First-principles data

crystal, case, theory, remark, log stability constant (log₁₀ K) at 25 °C
complex formation equilibrium [In(H2O)6]³⁺ + C6H15NO3 ⇄ [In(C6H15NO3)(H2O)3]³⁺ + 3 H2O in aqueous medium, "ligand, in any protonation state: triethanolamine", r2SCAN-D4/SMD//B3LYP-D4 with no outer waters, the same calculation in ωB97M-V/SMD missed its lab check; the method's mean absolute error on like measurements is 8.8 log units, 12.8